First-principles data

Task: estimate the ωB97X-D3(BJ) result for gaseous Ga(NH2)3 (name: triamidogallium).
Answer: Hirshfeld charge on the Ga atom 0.57 e and Hirshfeld charge on each amido ligand -0.19 e

Task: estimate the harmonic transition-state theory on r2SCAN+rVV10//rev-vdW-DF2 result for dissociation of surface-bound cyclo[CH(SiCl)CHCHCHCH] into cyclo[CH(Si)CHCHCHCH]* and Cl* on CoSi$_{2}$(111) terminated by Si (remark: the same calculation in rev-vdW-DF2 missed its lab check on barriers).
Answer: log10 of the forward rate constant in s⁻¹ (200 °C) 5.4, log10 of the forward rate constant in s⁻¹ (300 °C) 7.1, log10 of the forward rate constant in s⁻¹ (400 °C) 8.3 and log10 of the backward rate constant in s⁻¹ (300 °C, per site at unit coverages) 4.4

Task: estimate the rev-vdW-DF2 result for the reaction Al(CH3CH(CH2)CH3)2F* → Al(CH3CH(CH2)CH3)2* + F* on Al-terminated Al3Ta(110).
Answer: Al-F distance in the transition state (breaking bond) 2.52 Å, magnitude of the transition state's imaginary frequency (rigid slab) 58 cm-1, net Bader charge on the adsorbate in the transition state -0.94 e and zero-point correction to the forward barrier -0.03 eV

Task: estimate the transition-state theory on RPBE//r2SCAN+rVV10 result for the etch step (*Si)(*SiH)2SiH + CF2(g) → (*SiH)2SiH-CF2-*Si (CF2 inserting into the Si-Si back bond) on hydrogen-terminated silicon (110) with one Si-H bond per top-layer atom (cell area 1.25 nm²) (remark: r2SCAN+rVV10 missed its lab check on barriers).
Answer: log10 of the rate of crossing the barrier in s⁻¹ (from the gas at 1 Torr, per free site, 25 °C) -34.5, log10 of the rate of crossing the barrier in s⁻¹ (from the gas at 1 Torr, per free site, 250 °C) -19.2 and log10 of the rate of crossing the barrier in s⁻¹ (from the gas at 1 Torr, per free site, 600 °C) -10.9

Task: estimate the DFT-r2SCAN result for an O atom (bonded to 1 In, 2 Ga and 1 Zn; 2.91 Å from the defect) at interstitial H (charge -1; as H on metal; nearest metals In at 1.8 Å, Zn at 2.0 Å, In at 2.2 Å, In at 2.7 Å and Zn at 2.8 Å) in InGaZnO$_{4}$ with an amorphous structure (remark: such values missed their lab check; a learned potential made the glass; usually not the lowest form at this charge).
Answer: quadrupole coupling C_Q of ¹⁷O 3.83 MHz and field-gradient asymmetry η 0.48

Task: estimate the r2SCAN with half a core hole result for an O atom (neighbours Ga at 1.82 Å (which has 4 O), Zn at 2.03 Å (4 O), In at 2.13 Å (5 O), Zn at 2.37 Å (5 O)) in amorphous In-Ga-Zn oxide (In:Ga:Zn = 1:3:2) (defect-free, quenched sample 4, rearranged to a lower form, 1 eV broadening, energy scale calibrated to ZnO's measured peak) (remark: not checked against measurements; a learned potential made the glass).
Answer: peak cross-section of the O K-edge absorption (1st of 2 peaks) 1.03 Mb and peak cross-section of the O K-edge absorption (2nd of 2 peaks) 1.13 Mb

Q: What does RPBE//rev-vdW-DF2 give for the reaction Pt(CH$_{2}$CHCH$_{2}$)(CH$_{2}$CHCH)* → Pt(CH$_{2}$CHCH$_{2}$)* + CH$_{2}$CHCH* on Si-terminated PtSi(011) (axes b < a < c) (remark: the barrier may be far too high, as the path may not begin at the reactant's lowest pose; DFT didn't follow the whole path)?
A: The activation barrier from the adsorbed reactant is 0.78 eV.

Q: What does DD-RSH-CAM give for Ga incorporated on the Mo sublattice in 2H-molybdenum disulfide (remark: a lower state may be missing; this method missed its lab check)?
A: The lowest stable charge is -2 e.

Q: What does LC-ωPBE-D3(BJ)/SMD//B3LYP-D4 give for the aqueous cleavage of the Si-O bond of Si(OSiH3)F2-OSiH3 (a cluster model of SiO2) by H3PO4 (3 further explicit waters, etchant at 1 mol/L, associative path) (remark: this method missed its lab check)?
A: The Gibbs energy barrier at 25 °C (largest rise from the reactants or any minimum reached first) is 61.6 kJ/mol and the log10 of the Eyring rate per bond in s⁻¹ (25 °C, 1 mol/L of etchant) is 2.0.

Q: What does HSE06 ΔSCF give for a Si atom (bonded to 3 C at 1.86 to 1.99 Å; 1.8 Å from the defect's centre; 2.4 Å into the 4H-SiC from the interface) at a C vacancy (charge 0; 3.8 Å into the 4H-SiC from the interface) in a stack of SiO2 on 4H-SiC(11-20) (remark: atoms' shifts narrowly missed their lab check; one small model of the interface; the frozen core made Si's shifts 12% too large in test molecules)?
A: The core-level Si 2p binding-energy shift (relative to the same atom without the defect) is -0.43 eV.

Task: estimate the DFT-HSE06 result for Ni$_{6}$Lu$_{3}$Si$_{2}$ [No. 229] (cell and coordinates from the r²SCAN meta-GGA).
Answer: product ρλ of resistivity and mean free path (constant mean free path) 104 ×10⁻¹⁶ Ω m²

Q: What does r2SCAN+rVV10 give for the reaction Ru(tmm)(CO)3 → Ru(tmm)(CO)2* + CO* (Ru(tmm)(CO)3 = tricarbonyl(trimethylenemethane)ruthenium) at a full inhibitor layer of trimethoxy(propyl)silane (bound by Si(nPr)(OMe)3 → SiC6H15O3* + ½ H2; 1.8 per nm²) on clean platinum (111) surface (surface cell area 1.67 nm²) (remark: not checked against measurements; from a constrained structure, not a true saddle; the inhibitors move aside, over an unknown barrier; the top may be a constrained point on the way into the layer)?
A: The transition-state energy (relative to the separated reactants) is -0.57 eV and the shift of the transition-state energy by the inhibitor (inhibited less uninhibited surface, each at its best site) is 3.12 eV.

Task: estimate the DFT-PBEsol result for polar Pca2₁ orthorhombic HfO$_{2}$ (in-plane lattice fixed to the polar phase's (001) plane at -3% biaxial strain, most stable orientation of this phase) (remark: not checked against measurements).
Answer: energy relative to the polar Pca21 film -64.3 meV per formula unit

Task: estimate the PBE0-D3(BJ)/SMD//B3LYP-D4 result for the aqueous cleavage of the Si-O bond of Si(OH)-O at a corner of the cube Si8O12, whose other corners bear H (a cluster model of SiO2) by HF2⁻ (3 extra explicit H2O, [etchant] = 1 M, associative pathway) (remark: this method missed its lab check; the change with temperature is unreliable).
Answer: log10 of the Eyring rate per bond in s⁻¹ (80 °C, 1 mol/L of etchant) 2.3

Q: What does r2SCAN+rVV10//rev-vdW-DF2 give for the conversion of adsorbed CHCHCHC and adsorbed oxygen into adsorbed CCHCHC and adsorbed OH on Mo(110) (remark: not checked against measurements)?
A: The reaction energy (each species adsorbed separately) is 0.79 eV.

Task: estimate the DFT-r2SCAN result for Ge (germanium) [No. 227] (under [210] uniaxial tensile stress).
Answer: distance between the Ge-Ge neighbours that the load stretches most (at 12.5% tensile strain) 2.582 Å, distance between the Ge-Ge neighbours that the load stretches most (at 15% tensile strain) 2.609 Å, distance between the Ge-Ge neighbours that the load stretches most (at 17.5% tensile strain) 2.638 Å, distance between the Ge-Ge neighbours that the load stretches most (at 20% tensile strain) 2.659 Å, distance between the Ge-Ge neighbours that the load stretches most (at 22.5% tensile strain) 2.679 Å and distance between the Ge-Ge neighbours that the load stretches most (at 25% tensile strain) 2.695 Å

Q: What does DFT-r2SCAN give for a Ga atom (neighbours O at 1.85, 1.87 and 1.87 Å; H at 1.61 Å; nearest metal Ga at 2.79 Å; 1.61 Å from the defect) at an O vacancy holding one H (charge 0; as H on metal; the missing O was bonded to 2 Ga and 1 Zn; nearest metals Ga at 1.6 Å, Ga at 1.8 Å, Zn at 2.2 Å, Ga at 2.9 Å and Ga at 3.1 Å) in amorphous Ga-Zn-O with Ga:Zn = 5:1 (remark: not checked against measurements; a learned potential made the glass; it may ionize in a larger cell; this method's Ga and In couplings were 30 to 70% too small in two measured radicals; the isotropic part lacks core polarization; this form is never the stable one in HSE06)?
A: The isotropic ⁶⁹Ga hyperfine coupling is -175 MHz, the principal ⁶⁹Ga hyperfine value (smallest in size) is -148 MHz, the principal ⁶⁹Ga hyperfine value (middle in size) is -186 MHz and the principal ⁶⁹Ga hyperfine value (largest in size) is -191 MHz.

Task: estimate the HSE06 at r2SCAN's lattice result for C incorporated on the O sublattice in sapphire (alumina) (charge 0, C2 symmetry, local vibrational mode: the only one) (remark: its lab check passed, but had no case like this; may lie within the host's longitudinal optical band).
Answer: harmonic wavenumber 907 cm-1

Task: estimate the r2SCAN+rVV10 result for a surface Ni atom (bonded to 4 Si, and to Br of the adsorbate; 0.2 Å above the adsorbate-free surface's top heavy atom) beside reacted SiBr4 (split into Br3Si (on Ni and Si) and Br (on Si)) on bare (010) surface of NiSi (space group Pnma, b < a and b < c) (adsorption density 0.89 nm⁻²) (remark: the thin slab distorts; the surface is metastable, as it has a lower form; other products may be lower).
Answer: shortest bond length Ni-Si 2.22 Å, longest bond length Ni-Si 2.34 Å and bond length Ni-Br (to the adsorbate) 2.53 Å

Q: What does DFT-PBEsol give for B-doped wurtzite Al$_{0.75}$Sc$_{0.25}$N with B on 8.33% of cation sites ((0001) film, biaxial strain ε = +3%, one Al$_{32}$Sc$_{12}$B$_{4}$N$_{48}$ quasirandom cell, no domain walls) (remark: not checked against measurements)?
A: The elastic constant C11 is 257 GPa, the elastic constant C12 is 115 GPa, the elastic constant C13 is 114 GPa, the elastic constant C33 is 150 GPa and the elastic constant C44 is 111 GPa.

Q: What does optB88-vdW//rev-vdW-DF2 give for Al(CH$_{3}$)$_{3}$ adsorbed on the Ni-precovered (22.4 nm⁻²), Al/Ni-terminated (110) surface of NiAl (supercell area of 0.94 nm²) (remark: the same calculation in rev-vdW-DF2 missed its lab check on clean surfaces; the surface itself rearranges; the program warned about an electronic state; the layer rearranges into a higher form than its reference, and a lower one may exist; an adsorbed state may be short-lived)?
A: The adsorption energy (negative if bound) is -2.37 eV and the change in adsorption energy from the clean surface (positive if weaker) is -1.44 eV.

Task: estimate the r2SCAN with HSE06 band edges result for Cr incorporated on the Hf sublattice in ordered Hf$_{0.5}$Zr$_{0.5}$O$_{2}$ [No. 65] (remark: this method missed its lab check on levels).
Answer: zero phonon line (electron capture at charge 0) 3.67 eV, relaxation energy (electron capture at charge 0) 0.96 eV, mean phonon energy (electron capture at charge 0) 78 meV, lower bound on the Huang Rhys factor (electron capture at charge 0) 12.3, classical barrier to nonradiative capture (electron capture at charge 0) 1.92 eV and emission width at 300 K (electron capture at charge 0) 0.67 eV

Q: What does CCSD(T)//ωB97X-D3(BJ) give for gaseous As(SiMe3)Cl2 (name: dichloro(trimethylsilyl)arsine) (remark: not checked against measurements)?
A: The vertical ionization energy is 8.83 eV, the adiabatic ionization energy is 8.32 eV, the adiabatic electron affinity is 1.63 eV and the anion vertical detachment energy is 3.54 eV.

Task: estimate the HSE06-D3(BJ)//r2SCAN+rVV10 result for the reaction Al* + CO(g) → Al(CO)* at a top Al atom (originally bonded to 4 F and 2 O) on amorphous AlOF model (with surface reconstruction, 1.39 nm² surface cell) (remark: not checked against measurements; a state may be metastable; one site of one small amorphous model).
Answer: reaction energy of the ligand's uptake 0.04 eV